Calculated properties

When Mo_Ta^{×} (site 2 of 3) in triclinic Hf2Ta3Mo3C8 (#1) (32-site supercell) is calculated with r2SCAN meta-GGA (remark: doubtful: the cells may differ in a second way, such as a distortion that only some of them made, so their differences needn't come from the stated change), the maximum atomic displacement in the host lattice is 0.184 Å.
When a neutral Y-on-Sc antisite in Mg2Y3Sc (P4/mmm) (54-atom cell) is calculated with r2SCAN meta-GGA, the maximum atomic displacement in the host lattice is 0.194 Å.